First-principles data

Crystal, System, Method, Remark, Result
a-SiCN:H with 39 at.% H (modeled as Si₃₆N₂₂C₂₈H₅₄), "reaction Si-N + H2S → Si-SH + H-N of one molecule with one Si-N bond, at one 1.81 Å bond picked as typical, with the attacked Si bonded to 1 H, 1 N and 2 C, and the leaving N to 3 Si at angles of 109° and 123° to the bond, at the transition state", r2SCAN+rVV10, the glass is a bond-switching model, imaginary frequency ν‡ with the rest of the glass network frozen 975 cm^-1; Si–N distance (attacked atom to leaving atom) 1.88 Å; distance from the molecule-derived S to the attacked Si site 3.12 Å; internuclear distance r from the transferred H to the S of the attacking molecule 1.73 Å; internuclear distance r from the migrating H to the leaving-group N 1.29 Å
hydrogenated amorphous silicon nitride (SiN:H) with 20% H (modelled as Si44N62H26), "reaction Si-N + HF → Si-F + H-N of one molecule with one Si-N bond, at one 1.86 Å bond picked for a low product, with the attacked Si bonded to 4 N, and the leaving N to 3 Si at angles of 120° and 128° to the bond, at the transition state", r2SCAN+rVV10, the glass is a bond-switching model, imaginary frequency ν‡ with the rest of the glass network frozen 147 cm^-1; Si–N distance (attacked atom to leaving atom) 2.06 Å; distance from the molecule-derived F to the attacked Si site 2.38 Å; internuclear distance r from the transferred H to the F of the attacking molecule 1.29 Å; internuclear distance r from the migrating H to the leaving-group N 1.15 Å
methyl-terminated OSG (SiCOH) with Me/Si ≈ 0.33 (Si₃₀C₁₀O₅₅H₃₀ cell), "reaction Si-O + H2 → Si-H + H-O of one molecule with one Si-O bond, at one 1.61 Å bond picked as typical, with the attacked Si bonded to 4 O, and the leaving O to 2 Si at an angle of 142° to the bond, at the transition state", r2SCAN+rVV10, the glass is a bond-switching model, imaginary frequency ν‡ with the rest of the glass network frozen 896 cm^-1; Si–O distance (attacked atom to leaving atom) 1.81 Å; distance between the attacked Si and the attacking H of the molecule 1.67 Å; H···H distance (attacking atom of the molecule to transferred atom) 1.19 Å; internuclear distance r from the migrating H to the leaving-group O 1.09 Å